Calculations on AlH3F* → AlH3* + F* on Al/Ru-terminated RuAl(110) with rev-vdW-DF2 yield a Al-F distance in the transition state (breaking bond) of 2.87 Å, a magnitude of the transition state's imaginary frequency (rigid slab) of 38 cm-1, a net Bader charge on the adsorbate in the transition state of -0.26 e and a zero-point correction to the forward barrier of -0.05 eV.